Al₃GaIn₂Sb₆ (space group P1, triclinic), neutral V_Sb (site 3 of 3), supercell of 36 atoms
functional: DFT-PBEsol
calculated gap between filled and empty levels: 0.000 eV

AlTi₄N₃ MAX phase, Pb_Ti (6-fold site), 12.5% Pb doping
functional: DFT-HSE06
calculated gap between filled and empty levels: 0.000 eV